r2SCAN+rVV10 shifted to the HSE06 gap predicts that C7H15NO10Zn (P-1) has an onset of direct absorption at 1 per μm of 4.93 eV, a calculated onset above band gap of 0.33 eV, an onset of direct absorption at 10 per μm of 5.02 eV, a direct absorption at 589 nm of 0.00 per μm and an efficiency of an ideal solar cell 0.5 μm thick by direct absorption of 0.0 %.